Calculated properties

LAK on r2SCAN geometries gives an O atom (neighbours Ga at 1.83 Å (which has 4 O), Ga at 1.85 Å (4 O), Zn at 1.98 Å (5 O); 3.2 Å from the defect) at an O vacancy holding one H (charge +1; as H on metal; the missing O was bonded to 2 In and 2 Zn; nearest metals Zn at 2.0 Å, Zn at 2.0 Å, In at 2.1 Å, Zn at 3.2 Å and Ga at 3.3 Å) in amorphous InGaZnO4 generated with a cooling rate of 270 K/ps (remark: such values missed their lab check; a learned potential made the glass; includes a lasting rearrangement of the glass) a quadrupole coupling C_Q of ¹⁷O of 4.03 MHz and a field-gradient asymmetry η of 0.70. r2SCAN predicts that an O atom (bonded to 3 In and 1 Ga; 2.96 Å from the defect) at an O vacancy holding one H (charge +1; as H on metal; the missing O was bonded to 3 In and 1 Zn; nearest metals Zn at 1.9 Å, In at 2.2 Å, In at 2.3 Å, In at 2.7 Å and Zn at 3.6 Å) in amorphous multicomponent oxide with In, Ga and Zn cations in a mole ratio of 1:1:2 (remark: such values missed their lab check; a learned potential made the glass; includes a lasting rearrangement of the glass) has a quadrupole coupling C_Q of ¹⁷O of 2.00 MHz and a field-gradient asymmetry η of 0.73. r2SCAN predicts that an O atom (bonded to 3 In at 2.01 to 2.12 Å) in amorphous In2O3 (defect-free, quenched sample 4) (remark: such values missed their lab check; a learned potential made the glass) has a quadrupole coupling C_Q of ¹⁷O of 4.07 MHz and a field-gradient asymmetry η of 0.14. HSE06 on r2SCAN geometries gives an O atom (bonded to 2 In and 2 Zn at 2.03 to 2.20 Å) in amorphous multicomponent oxide with In, Ga and Zn cations in a mole ratio of 4:2:3 (pristine, quenched model 5) (remark: such values missed their lab check; a learned potential made the glass) a quadrupole coupling C_Q of ¹⁷O of -1.96 MHz.